At the SG4 level, the (100) surface of Ca2Zr3O8 (C2/m) (15.7 Å film) shows an ionization potential of 4.17 eV.
At the HISS level, Zr6FeCo5 (Cmmm) shows a DOS within ~0.4 eV of E_F of 0.343 states/eV per atom, a spin polarisation near the Fermi level of 47.22 % and a largest atomic spin magnetic moment of 2.103 μ_B.